## ZrSiO4 (space group I41/amd), Pd on Si's site, with the pure elements as reservoirs
HSE06 hybrid DFT results
remark: a hybrid suits this metal reservoir poorly; not checked against measurements
ΔHf (EF = E_VBM + Eg/2): 10.30 eV
energetically most favorable charge state, Fermi level halfway between VBM and CBM: -1 e
E_f(q = +1, EF = E_VBM): 10.29 eV
E_f(q = 0, EF = E_VBM): 11.36 eV
E_f(q = -1, EF = E_VBM): 13.53 eV
E_f(q = -2, EF = E_VBM): 16.94 eV

## Ga₃AlP₄ (space group P-43m), C_Ga center, ordered alloy, chemical potentials referenced to the elemental phases
HSE06 hybrid DFT results
remark: not checked against measurements
ΔHf (EF = E_VBM + Eg/2): 4.66 eV
energetically most favorable charge state, Fermi level halfway between VBM and CBM: 1 e
E_f(q = +1, EF = E_VBM): 3.51 eV
E_f(q = -1, EF = E_VBM): 6.59 eV